DFT results

r2SCAN-D4//ωB97X-D3(BJ) gives the gas-phase proton-transfer reaction Al(C2H5)(CH3O)2 + CH3OH → Al(CH3O)3 + C2H6 (remark: the same calculation in ωB97M-V missed its lab check on activation energies) an enthalpy of activation at 298 K (singlet pathway, from separated reactants) of -32.3 kJ mol⁻¹.
r2SCAN-D4//ωB97X-D3(BJ) gives the gas-phase proton-transfer reaction Ga(CH3)3 + CH3CH2OH → Ga(CH3CH2O)(CH3)2 + CH4 (remark: the same calculation in ωB97M-V missed its lab check on activation energies) an enthalpy of activation at 298 K (singlet pathway, from separated reactants) of 10.4 kJ mol⁻¹.